| Compound | Space group | System | Method | Remark | Conduction-band effective mass [m0] | experiment |
|---|---|---|---|---|---|---|
| ZnTe | - | +1.2% biaxial strain parallel to (001) | DFT-LDA | - | 0.08 | unstrained ZnTe (cubic (Td), F-43m): electron mass = 0.12 m_e (single crystal) |
| trigonal LaScO3 | No. 156 | - | mBJ | doubtful | 1.48 | - |
| triclinic ordered Sn0.25Si0.75O2 | No. 1 | same cell size and shape as Si3GeO8 | DFT (PBEsol) | - | 0.84 | - |
| MgTaNbO6 | P-421m | - | r2SCAN meta-GGA | - | 1.87 | - |
| MgZnFe2F10 | C2 | - | r2SCAN meta-GGA | not the ground state; doubtful | 5.36 | - |
| trigonal PbHgZnTe3 | No. 156 | - | DFT (PBE) | - | 0.18 | - |
| YAlBN3 | P3m1 | - | AM05 | - | 0.28 | - |
| monoclinic HfSiO4 | No. 3 | uniaxial strain ∥ [010]: -1.5% | DFT (PBEsol) | - | 0.61 | - |